Task: estimate the HSE06 result for Si2Y [I4/mmm].
Answer: lowest optical phonon at the zone centre (negative if imaginary) 193.2 cm⁻¹

Q: What does Stillinger-Weber (force field) give for Cd4HgSeTe4 [I-4] (-2.4% uniaxial strain parallel to [110])?
A: The lowest optical phonon at the zone centre (negative if imaginary) is 65.37 cm⁻¹.